Task: estimate the r²SCAN+rVV10 result for tetragonal NbPd3(001) grown on hexagonal Hf3Al3C5(0001).
Answer: work of separation 3.91 J/m², shortest distance across 2.46 Å and contact potential 1.48 eV